Computed values

## rocksalt cadmium selenide, under biaxial strain of +2.4% in the (110) plane, other dimensions fixed
vdW-DF-cx results
density of states within about 0.2 eV of the Fermi level: 0.306 states/eV per atom
mean Fermi velocity: 3.666 10⁵ m/s
energy relative to the unstrained cell: 12.05 meV/atom
mean in-plane stress, positive in tension: 3.315 GPa

## Fe2P-type Pd2Ge
r2SCAN results
density of states within about 0.2 eV of the Fermi level: 0.237 states/eV per atom